First-principles data

Compound; Symmetry; Functional; Result
Na2CdO2; #62; DFT (r2SCAN); "ρ 4.38 g cm⁻³; formation energy ΔEcp relative to the most competing phases 19 meV per atom; cohesive energy Ec 3.11 eV atom⁻¹"
BeAl2VO6; #62; r2SCAN+U; "ρ 4.03 g cm⁻³; formation energy ΔEcp relative to the most competing phases 11 meV per atom"